DFT results

Pd2Si (P-62m), La on Pd's site, the lowest of the inequivalent sites; r²SCAN; La Bader charge 1.54 e; atomic magnetic moment of lanthanum 0 μ_B; relaxation volume ΔV_rel 22.8 Å3; closest La-Pd contact 2.82 Å; closest La-Si contact 3.10 Å
TaN (P-62m), vacancy-assisted La migration, occupying the Ta lattice site, associated with a missing Ta atom; r²SCAN (remark: a structure wasn't relaxed in its final electronic state); QTAIM (Bader) net atomic charge of La at the saddle point 1.20 e; local magnetic moment on La in the transition state 0.02 μ_B; V_rel (saddle point) 15.7 Å3; shortest La–N separation in the transition-state geometry 2.23 Å